Calculated properties

| Compound | Space group | System | measured | Functional | Remark | Electron affinity [eV] |
|---|---|---|---|---|---|---|
| ZnCd2S2Se(100) | I-4m2, No. 119 | 4.1 Å thick | - | PBE+D3 | - | 3.62 |
| ordered Hf0.5Ti0.5O2(010) | Pc, No. 7 | 5.3 Å thick | - | LAK | - | 4.14 |
| VTaO5(010) | P21/m, No. 11 | 9.3 Å thick | - | DFT-HSE06 | - | 4.83 |
| Sb2Te3 | R-3m, No. 166 | free-standing 2D crystal, 2-layer | - | PBE+D3 | - | 4.33 |
| hexagonal Y2O2S(11-20) | - | 3.8 Å thick | - | DFT-PBEsol | - | 2.31 |
| Hf2MgO5(001) | Cmcm, No. 63 | 10.5 Å thick | - | DFT-r2SCAN | - | 1.54 |
| TiLi2F6(001) | P42/mnm, No. 136 | 9.1 Å thick | - | r²SCAN+D3(BJ)-ATM | - | 3.67 |
| Cu2ClBr | Pmc21 | (010) surface, 13.2 Å film | - | DFT (LDA) | - | 4.40 |
| ordered Sn0.5Ge0.5(10-10) | P63mc, No. 186 | H-terminated 3.7 Å slab | - | DFT-r2SCAN | - | 3.40 |
| ordered Ga0.5Al0.5N(11-20) | P3m1, No. 156 | 4.8 Å thick | - | HSE06@PBE | - | 3.59 |
| beta-Si3N4(0001) | - | 7.3 Å thick | Si3N4 (amorphous): electron affinity 2.1 eV | DFT-HSE06 | - | 3.36 |
| GeSi2(010) | Imm2, No. 44 | H-terminated 17.7 Å slab | - | PBE+rVV10L | - | 3.79 |
| SnHfS4 | C2/m, No. 12 | free-standing 2D crystal, 1-layer | - | DFT-PBE | - | 6.28 |
| Ga2InN3(100) | Cmc21, No. 36 | 9.9 Å thick | - | WC | - | 4.72 |
| ordered Hf0.5Zr0.5S3 | Pm, No. 6 | free-standing 2D crystal, 1-layer | - | PBE0@PBE | doubtful | 4.13 |
| CdZnTe2 | P3m1 | (11-20) surface, 9.0 Å film | - | HSE06@PBE | - | 3.46 |